Calculated properties

compound & symmetry & case & theory & remark & surface formation energy [J m⁻²] \\
\hline
Sc$_4$Zn$_3$Si & R$\bar{3}$m, rhombohedral & (10$\bar{1}$0) facet, 4.0-Å-thick slab & PET-OMat-S (machine-learned potential) & - & 1.26 \\
HfMoO$_4$ & I4$_1$/amd, tetragonal & (1 1 0) facet, 3.5-Å-thick slab & N12 & doubtful: it includes the strain energy of another functional's geometry & 0.99 \\
(10-10) rhombohedral BiCs$_{2}$I$_{6}$In surface & R-3, no. 148 & 10.2 Å thick film & LDA & doubtful: it includes the strain energy of another functional's geometry & 0.18 \\
RbLuO$_2$ & P6$_3$/mmc, hexagonal & (11$\bar{2}$0) facet, 6.8-Å-thick slab & vdW-DF-C09 & doubtful: it includes the strain energy of another functional's geometry & 1.17 \\